DFT results

amorphous In-Ga-Zn oxide (In:Ga:Zn = 1:2:1), Ga atom (bonded to 4 O at 1.80 to 1.86 Å), defect-free, quenched sample 8; LAK on r2SCAN geometries (remark: such values missed their lab check; a learned potential made the glass); ⁷¹Ga C_Q: -14.2 MHz
am-Ga2O3, Ga atom (bonded to 4 O; 3.01 Å from the defect) at interstitial H (charge +1; as a hydroxyl; nearest metals Ga at 2.4 Å, Ga at 2.5 Å, Ga at 3.0 Å, Ga at 3.1 Å and Ga at 3.2 Å); HSE06 on r2SCAN geometries (remark: such values missed their lab check; a learned potential made the glass); ⁷¹Ga C_Q: -17.0 MHz
gallium zinc oxide (amorphous, 1 Ga per 2 Zn), Ga atom (bonded to 4 O; 2.49 Å from the defect) at an O vacancy (charge +2; the missing O was bonded to 2 Ga and 2 Zn; nearest metals Zn at 2.1 Å, Ga at 2.2 Å, Ga at 2.5 Å, Zn at 2.6 Å and Zn at 3.1 Å); LAK on r2SCAN geometries (remark: such values missed their lab check; a learned potential made the glass; includes a lasting rearrangement of the glass); ⁷¹Ga C_Q: 35.5 MHz
indium gallium oxide (amorphous, 1 In per 5 Ga), Ga atom (bonded to 4 O; 2.22 Å from the defect) at interstitial H (charge -1; as a hydroxyl; nearest metals Ga at 2.2 Å, In at 2.6 Å, Ga at 2.8 Å, Ga at 2.8 Å and Ga at 3.1 Å); LAK on r2SCAN geometries (remark: such values missed their lab check; a learned potential made the glass; metals trap two of the electrons, and in HSE06 such forms are almost never as stable as charge +1; includes a lasting rearrangement of the glass); ⁷¹Ga C_Q: -14.5 MHz
gallium zinc oxide (amorphous, 5 Ga per 1 Zn), Ga atom (bonded to 4 O; 2.86 Å from the defect) at interstitial H (charge -1; as H on metal; nearest metals Ga at 1.5 Å, Ga at 2.5 Å, Ga at 2.8 Å, Ga at 2.9 Å and Ga at 2.9 Å); HSE06 on r2SCAN geometries (remark: such values missed their lab check; a learned potential made the glass; usually not the lowest form at this charge; includes a lasting rearrangement of the glass); ⁷¹Ga C_Q: 12.4 MHz
amorphous multicomponent oxide with In, Ga and Zn cations in a mole ratio of 5:1:3, Ga atom (bonded to 4 O; 2.65 Å from the defect) at an O vacancy holding one H (charge +1; as H on metal; the missing O was bonded to 2 In and 2 Zn; nearest metals Zn at 1.9 Å, Zn at 2.0 Å, In at 2.2 Å, In at 2.4 Å and Ga at 3.3 Å); r2SCAN meta-GGA (remark: such values missed their lab check; a learned potential made the glass); ⁷¹Ga C_Q: 8.5 MHz; quadrupole asymmetry parameter η: 0.71
amorphous multicomponent oxide with In, Ga and Zn cations in a mole ratio of 2:3:1, Ga atom (bonded to 5 O; 2.50 Å from the defect) at an O vacancy with one H 6.0 Å away (charge -1; as H on metal; the missing O was bonded to 1 In and 2 Ga; the metals nearest to the vacant site are In at 2.0 Å, Zn at 2.3 Å, Ga at 2.5 Å, Ga at 3.0 Å and In at 3.1 Å); LAK on r2SCAN geometries (remark: such values missed their lab check; a learned potential made the glass; it may ionize in a larger cell; metals trap two of the electrons, and in HSE06 such forms are almost never as stable as charge +1); ⁷¹Ga C_Q: 14.8 MHz
gallium zinc oxide (amorphous, 2 Ga per 1 Zn), Ga atom (bonded to 4 O; 3.76 Å from the defect) at an O vacancy holding one H (charge -1; as H on metal; the missing O was bonded to 2 Ga and 1 Zn; nearest metals Ga at 1.6 Å, Zn at 1.8 Å, Ga at 3.1 Å, Zn at 3.4 Å and Ga at 3.5 Å); HSE06 on r2SCAN geometries (remark: such values missed their lab check; a learned potential made the glass; metals trap two of the electrons); ⁷¹Ga C_Q: -8.0 MHz
amorphous multicomponent oxide with In, Ga and Zn cations in a mole ratio of 1:3:6, Ga atom (bonded to 4 O; 3.51 Å from the defect) at an O vacancy holding one H (charge +1; as H on metal; the missing O was bonded to 1 Ga and 3 Zn; nearest metals Zn at 1.6 Å, Ga at 2.3 Å, Zn at 2.5 Å, Ga at 3.0 Å and Zn at 3.2 Å); LAK on r2SCAN geometries (remark: such values missed their lab check; a learned potential made the glass); ⁷¹Ga C_Q: -17.2 MHz
amorphous multicomponent oxide with In, Ga and Zn cations in a mole ratio of 1:4:1, Ga atom (bonded to 4 O; 3.33 Å from the defect) at an O vacancy holding one H (charge +1; as H on metal; the missing O was bonded to 2 Ga and 1 Zn; nearest metals Zn at 1.6 Å, Ga at 1.7 Å, Ga at 3.1 Å, Ga at 3.1 Å and Ga at 3.3 Å); HSE06 on r2SCAN geometries (remark: such values missed their lab check; a learned potential made the glass); ⁷¹Ga C_Q: -26.6 MHz
amorphous multicomponent oxide with In, Ga and Zn cations in a mole ratio of 1:1:4, Ga atom (bonded to 4 O; 3.69 Å from the defect) at an O vacancy (charge 0; the missing O was bonded to 1 In and 2 Zn; nearest metals Zn at 1.6 Å, Zn at 1.7 Å, In at 1.8 Å, Zn at 2.8 Å and In at 3.0 Å); LAK on r2SCAN geometries (remark: such values missed their lab check; a learned potential made the glass); ⁷¹Ga C_Q: 11.9 MHz
indium gallium oxide (amorphous, 1 In per 2 Ga), Ga atom (bonded to 5 O; 3.68 Å from the defect) at an O vacancy holding one H (charge +1; as H on metal; the missing O was bonded to 1 In and 2 Ga; nearest metals Ga at 1.9 Å, In at 2.3 Å, Ga at 2.5 Å, Ga at 2.8 Å and Ga at 3.5 Å); r2SCAN meta-GGA (remark: such values missed their lab check; a learned potential made the glass; the sign means little, as η is near 1); ⁷¹Ga C_Q: -22.7 MHz; quadrupole asymmetry parameter η: 0.96
amorphous multicomponent oxide with In, Ga and Zn cations in a mole ratio of 1:3:2, Ga atom (bonded to 4 O; 3.47 Å from the defect) at interstitial H (charge +1; as a hydroxyl; nearest metals Ga at 2.5 Å, Ga at 2.5 Å, Ga at 3.3 Å, Zn at 3.4 Å and Ga at 3.5 Å); r2SCAN meta-GGA (remark: such values missed their lab check; a learned potential made the glass); ⁷¹Ga C_Q: 23.1 MHz; quadrupole asymmetry parameter η: 0.36
gallium zinc oxide (amorphous, 1 Ga per 1 Zn), Ga atom (bonded to 4 O; 3.84 Å from the defect) at interstitial H (charge +1; as a hydroxyl; nearest metals Ga at 2.4 Å, Zn at 2.6 Å, Ga at 3.2 Å, Zn at 3.4 Å and Zn at 3.6 Å); HSE06 on r2SCAN geometries (remark: such values missed their lab check; a learned potential made the glass; includes a lasting rearrangement of the glass; the sign means little, as η is near 1); ⁷¹Ga C_Q: 5.9 MHz
amorphous Ga-Zn oxide (Ga:Zn = 1:5), Ga atom (bonded to 4 O at 1.81 to 1.87 Å) (the 2nd highest in coupling of 3 such), defect-free, quenched sample 6; LAK on r2SCAN geometries (remark: such values missed their lab check; a learned potential made the glass); ⁷¹Ga C_Q: 12.9 MHz
amorphous In-Ga-Zn oxide (In:Ga:Zn = 3:1:2), Ga atom (bonded to 4 O; 3.38 Å from the defect) at an O vacancy with one H 2.8 Å away (charge -1; as H on metal; the missing O was bonded to 2 In, 1 Ga and 1 Zn; the metals nearest to the vacant site are In at 1.5 Å, In at 2.1 Å, Zn at 2.2 Å, Ga at 2.2 Å and Ga at 3.4 Å); LAK on r2SCAN geometries (remark: such values missed their lab check; a learned potential made the glass; metals trap two of the electrons, and in HSE06 such forms are almost never as stable as charge +1); ⁷¹Ga C_Q: 22.9 MHz
amorphous multicomponent oxide with In, Ga and Zn cations in a mole ratio of 1:1:2, Ga atom (bonded to 4 O at 1.79 to 2.00 Å), pristine, quenched model 7; LAK on r2SCAN geometries (remark: such values missed their lab check; a learned potential made the glass); ⁷¹Ga C_Q: 27.4 MHz
indium gallium oxide (amorphous, 1 In per 1 Ga), Ga atom (with a share of the trapped electrons; neighbours O at 1.89, 1.92 and 1.94 Å; nearest metal In at 2.60 Å; 1.66 Å from the defect) at an O vacancy with one H 2.1 Å away (charge -1; as H on metal; the missing O was bonded to 3 Ga; the metals nearest to the vacant site are Ga at 1.7 Å, In at 1.7 Å, Ga at 2.7 Å, Ga at 3.3 Å and Ga at 3.4 Å); r2SCAN meta-GGA (remark: such values missed their lab check; a learned potential made the glass; metals trap two of the electrons, and in HSE06 such forms are almost never as stable as charge +1; includes a lasting rearrangement of the glass); ⁷¹Ga C_Q: -25.6 MHz; quadrupole asymmetry parameter η: 0.46
indium gallium oxide (amorphous, 2 In per 1 Ga), Ga atom (bonded to 5 O at 1.88 to 2.06 Å), pristine, quenched model 4; r2SCAN with semicore states (remark: such values missed their lab check; a learned potential made the glass); ⁷¹Ga C_Q: -25.2 MHz
amorphous multicomponent oxide with In, Ga and Zn cations in a mole ratio of 10:1:1, Ga atom (bonded to 4 O at 1.83 to 1.87 Å), pristine, quenched model 7; LAK on r2SCAN geometries (remark: such values missed their lab check; a learned potential made the glass); ⁷¹Ga C_Q: -10.6 MHz
indium gallium oxide (amorphous, 3 In per 1 Ga), Ga atom (bonded to 4 O; 3.73 Å from the defect) at an O vacancy holding two H (charge 0; as two H on metals; the missing O was bonded to 2 In and 2 Ga; nearest metals Ga at 1.8 Å, In at 2.3 Å, Ga at 2.5 Å, In at 2.6 Å and Ga at 3.5 Å); LAK on r2SCAN geometries (remark: such values missed their lab check; a learned potential made the glass); ⁷¹Ga C_Q: -10.8 MHz
amorphous In-Ga-Zn oxide (In:Ga:Zn = 3:2:1), Ga atom (bonded to 5 O at 1.90 to 1.99 Å), defect-free, quenched sample 8; LAK on r2SCAN geometries (remark: such values missed their lab check; a learned potential made the glass); ⁷¹Ga C_Q: 20.7 MHz
amorphous multicomponent oxide with In, Ga and Zn cations in a mole ratio of 2:1:2, Ga atom (bonded to 5 O at 1.85 to 2.17 Å), pristine, quenched model 5; LAK on r2SCAN geometries (remark: such values missed their lab check; a learned potential made the glass); ⁷¹Ga C_Q: -17.8 MHz
am-InGaZnO4, Ga atom (bonded to 5 O; to 4 O without the defect; 3.48 Å from the defect) at interstitial H (charge -1; as H on metal; nearest metals Zn at 1.6 Å, In at 1.9 Å, Zn at 2.5 Å, Ga at 3.5 Å and Ga at 3.5 Å); LAK on r2SCAN geometries (remark: such values missed their lab check; a learned potential made the glass; usually not the lowest form at this charge); ⁷¹Ga C_Q: -12.6 MHz